Simulation summary

Formula	Space group	Case	Method	Work function φ [eV]
L12 Fe3Pt	Pm-3m	(111) surface, 8.5 Å film	r2SCAN	5.00